{"compound": "La3Mn2Sb3O14", "space_group": "R-3m, no. 166", "system": "Ga_Mn defect (8-fold site), 1 in 4", "method": "r²SCAN+rVV10", "M_tot per cell [μB]": 15.93, "maximum atom-resolved spin moment [μB]": 4.392}
{"compound": "Cs2LiMnO4", "space_group": "Cmc21, no. 36", "system": "N_O defect (site 2 of 3), 1 in 16", "method": "r²SCAN+rVV10", "M_tot per cell [μB]": 7, "maximum atom-resolved spin moment [μB]": 1.529}
{"compound": "Ca2LaNbO6", "space_group": "R3, no. 146", "system": "Hf_Nb defect, 1 in 4", "method": "GGA-PBEsol", "M_tot per cell [μB]": 1, "maximum atom-resolved spin moment [μB]": 0.149}
{"compound": "Mg2C3", "space_group": "C2/m, no. 12", "system": "W_Mg defect, 1 in 16", "method": "PBEsol+SOC", "remark": "doubtful: the moment doesn't fit the electron count, so bands are partly filled on this k-mesh", "M_tot per cell [μB]": 1.09, "maximum atom-resolved spin moment [μB]": 0.660, "maximum absolute site-resolved orbital moment m_orb [μB]": 0.044}